HSE12s gives the (11-20) Al1 Ca1 Cu2 surface in R3m (10.4 Å thick) a mean density of states in a window of roughly ±0.2 eV centred on EF of 0.433 states/eV per atom.
DFT (PBEsol) predicts that Pt_Au in Au2 In1 Pd1 in P4/mmm (1/16 substitution) has a mean density of states in a window of roughly ±0.4 eV centred on EF of 0.399 states/eV per atom.
DFT (r2SCAN) predicts that a (101) thin film of Cu1 Nb2 (≈8 Å thick, Cu → Ag substitution at the outermost Cu sites) has a vacuum work function of 4.2 eV.
PET-OMat-S (machine-learned potential) gives LaCuAu2 in Cmcm an enthalpy of formation of -0.5 eV per atom.